First-principles data

gas-phase ion-pair formation e⁻ + Ge(NMe2) → Ge⁻ + NMe2⁺ (rearranged) + e⁻ | ωB97M-V//ωB97X-D3(BJ) (remark: not checked against measurements) | thermodynamic threshold energy at 0 K: 7.73 eV
gas-phase ion-pair formation e⁻ + Hdmap → CH3CH(CH2)OH⁻ + NMe2⁺ (rearranged) + e⁻, parent molecule: 1-dimethylamino-2-propanol | r2SCAN-D4//ωB97X-D3(BJ) (remark: not checked against measurements) | thermodynamic threshold energy at 0 K: 8.57 eV
gas-phase ion-pair formation e⁻ + SiEt4 → SiEt3⁺ + C2H5⁻ + e⁻ | CCSD(T)//ωB97X-D3(BJ) (remark: not checked against measurements) | thermodynamic threshold energy at 0 K: 10.06 eV
gas-phase dissociative ionization e⁻ + Y(NEtMe)2(OH) → Y(NEtMe)2⁺ (rearranged) + OH + 2 e⁻ | r2SCAN-D4//ωB97X-D3(BJ) (remark: not checked against measurements) | thermodynamic threshold energy at 0 K: 10.07 eV
the gas-phase dissociative electron attachment e⁻ + ScH(iPr)2 → ScH(iPr)⁻ + iPr | ωB97M-V//ωB97X-D3(BJ) (remark: not checked against measurements; spin-contaminated) | thermodynamic threshold energy at 0 K: 2.06 eV
gas-phase ion-pair formation e⁻ + VPhCl3 → VPhCl2⁺ (rearranged) + Cl⁻ + e⁻ | PBE0-D3(BJ)//ωB97X-D3(BJ) (remark: not checked against measurements) | thermodynamic threshold energy at 0 K: 7.76 eV
gas-phase dissociative ionization e⁻ + FeCpCl → FeCl⁺ + Cp + 2 e⁻ | CCSD(T)//ωB97X-D3(BJ) (remark: not checked against measurements) | thermodynamic threshold energy at 0 K: 12.03 eV
Mg(OH)(CH3COCHCOCH3) + e⁻ → Mg(OH)⁺ + CH3COCHCOCH3 + 2 e⁻, gas phase, acac: acetylacetonato | B2GP-PLYP-D3(BJ)//ωB97X-D3(BJ) (remark: not checked against measurements) | thermodynamic threshold energy at 0 K: 12.72 eV
the gas-phase dissociative electron attachment e⁻ + HfCp(NMe2) → HfCp⁻ + NMe2 | CCSD(T)//ωB97X-D3(BJ) (remark: not checked against measurements; spin-contaminated) | thermodynamic threshold energy at 0 K: 3.43 eV
the gas-phase dissociative ionization e⁻ + ZnEt(iPr) → ZnEt + iPr⁺ + 2 e⁻ | CCSD(T)//ωB97X-D3(BJ) (remark: not checked against measurements) | thermodynamic threshold energy at 0 K: 10.17 eV
the gas-phase dissociative electron attachment e⁻ + Fe(CO)3(thf) → Fe(CO)3⁻ + THF, thf: tetrahydrofuran | PBE0-D3(BJ)//ωB97X-D3(BJ) (remark: not checked against measurements; a ground state's spin is unsure) | thermodynamic threshold energy at 0 K: -0.57 eV
gas-phase dissociative electron attachment e⁻ + Ni(OH)(iPr-amd) → Ni(iPr-amd) + OH⁻, iPr-amd: N,N'-diisopropylacetamidinato | B2GP-PLYP-D3(BJ)//ωB97X-D3(BJ) (remark: not checked against measurements) | thermodynamic threshold energy at 0 K: 1.67 eV
gas-phase dissociative ionization e⁻ + GaMePh → GaPh⁺ + CH3 + 2 e⁻ | CCSD(T)//ωB97X-D3(BJ) (remark: not checked against measurements) | thermodynamic threshold energy at 0 K: 9.13 eV
gas-phase dissociative ionization e⁻ + S(OiPr)2 → S(OiPr)⁺ + OiPr + 2 e⁻ | r2SCAN-D4//ωB97X-D3(BJ) (remark: not checked against measurements) | thermodynamic threshold energy at 0 K: 10.81 eV
gas-phase dissociative ionization e⁻ + CoCp(chd) → CoCp⁺ + chd + 2 e⁻, chd: 1,3-cyclohexadiene | ωB97M-V//ωB97X-D3(BJ) (remark: not checked against measurements; the double hybrid and the other functionals disagree) | thermodynamic threshold energy at 0 K: 8.94 eV
gas-phase DEA reaction SiCl$_3$(OAc) + e⁻ → SiCl$_2$(OAc) + Cl⁻ | CCSD(T)//ωB97X-D3(BJ) (remark: not checked against measurements) | thermodynamic threshold energy at 0 K: 1.26 eV